Calculated properties

Sn₂H₂Cl₄ in P2₁/c / LDA (remark: doubtful: it relaxed to a cell whose proportions differ from the given one's by over 8%) / calculated minimum direct band gap: 3.303 eV